Simulation summary

Within rev-vdW-DF2, ordered W0.25Mo0.75Te2 (P-6m2, no. 187) is found to have a volume of 25.4 Å³/atom.
ordered CdS0.5Se0.5 (Cm, no. 8) (Cm ordering, 44% unlike pairs) was studied in PET-OMAD-S (machine-learned potential), where its formation energy equals -0.59 eV/atom.